Calculated properties

We ran r²SCAN on W7Ru (space group C2/m, #12) and found that its mean atomic volume is 15.7 Å³/atom.